Calculated properties

trigonal Cr2UO6 (space group P-31m, no. 162)
functional: Boltzmann equation in r2SCAN+U
remark: without scattering by spins
lattice thermal conductivity anisotropy κ_max/κ_min at room temperature (r2SCAN+U, BTE): 1.07
minimum over directions of the lattice thermal conductivity κ_l at room temperature from Boltzmann transport using r2SCAN with a Hubbard U correction: 24.18 W m-1 K-1
orientation-averaged phonon thermal conductivity at room temperature from r²SCAN+U Boltzmann transport calculations: 24.73 W m-1 K-1
average lattice thermal conductivity at room temperature for a grain size of 20 nm (r2SCAN+U): 6.89 W m-1 K-1

orthorhombic Al2SeO6 (space group Pnnm, no. 58)
functional: HSE06
formation enthalpy: -2.0 eV atom⁻¹